Simulation summary

| crystal | space group | system | functional | density of states N(E) averaged over approximately E_F ± 0.4 eV [states/eV per atom] |
|---|---|---|---|---|
| W2CuAl5 | P4/mmm | neutral aluminum-on-copper antisite, 32-atom cell | r2SCAN | 0.207 |